Calculated properties

DFT (LDA) predicts that monoclinic Li4ZrTiO6 [C2, No. 5] has an electron band mass of 1.00 mₑ.